Cs3ReO4 [Imm2] by DD-r2SCANH → calculated largest energy gap near the Fermi level 4.464 eV, calculated E_LUMO − E_HOMO 4.464 eV
ScTiSi [P4/nmm], (001) surface, 7.2 Å film by PET-OMat-S (machine-learned potential) → surface energy per unit area 0.82 J/m^2
monoclinic Mg2HgZn2Se5 (magnesium mercury zinc selenide) [Cm] by r2SCAN → calculated largest energy gap near the Fermi level 1.029 eV, calculated E_LUMO − E_HOMO 1.029 eV
cubic Cr4SnS8 (chromium tin sulfide) [F-43m] by LDA → density of states N(E) averaged over approximately EF ± 0.4 eV 0.322 states/eV per atom, spin polarization around the Fermi energy 73.46 %, max. atomic spin moment ms 2.806 μB